DFT results

formula & system & functional & remark & result \\
\hline
interstitial H near the interface of amorphous ZrO2 on amorphous Al2O3 & 0.6 Å into the amorphous Al2O3 from interface 1, bonded to 1 O at charge +1, bonded to 2 Zr at charge -1 & DFT-HSE06 & one site in one model; a metastable level; this method missed its lab check & transition level above valence band of amorphous ZrO2 (0/-1) 2.14 eV; transition level below conduction band of amorphous ZrO2 (0/-1) 2.92 eV; transition level above valence band of amorphous Al2O3 (0/-1) 2.17 eV; transition level below conduction band of amorphous Al2O3 (0/-1) 3.27 eV \\
an O vacancy near the interface of amorphous ZrO2 on amorphous SiO2 & 5.6 Å into the amorphous ZrO2 from interface 1, at a site bonded to 3 Zr & DFT-HSE06 & one site in one model; the glass itself may hold the carrier; this method missed its lab check & transition level above valence band of amorphous ZrO2 (+1/0) 4.46 eV; transition level below conduction band of amorphous ZrO2 (+1/0) 0.60 eV; transition level above valence band of amorphous SiO2 (+1/0) 5.15 eV; transition level below conduction band of amorphous SiO2 (+1/0) 2.33 eV \\